DFT results

formula & system & functional & remark & result \\
\hline
N_O defect in a-In-Ga-Zn-O with a cation ratio of In:Ga:Zn = 5:1:3 & mean over sites & HSE06 hybrid DFT & a learned potential made the glass; not checked against measurements, and a related check on crystals missed; a single hole may be bound too weakly & (0/+) donor level below the conduction band 0.52 eV; (−/0) acceptor level below the conduction band 0.55 eV; (0/+) donor level above the valence band 1.58 eV; (−/0) acceptor level above the valence band 1.56 eV \\
the gas-phase dissociation CHF=CF → C2HF + F & parent molecule: 1,2-difluorovinyl radical & PBE0-D3(BJ)//ωB97X-D3(BJ) & not checked against measurements & dissociation energy at 0 K 2.57 eV \\